{"formula": "LuNiO3", "sg": "P21/c", "xc": "r2SCAN+U", "bulk modulus [GPa]": 201}
{"formula": "CsCl-type LaIn", "sg": "Pm-3m", "xc": "r2SCAN+rVV10", "bulk modulus [GPa]": 54}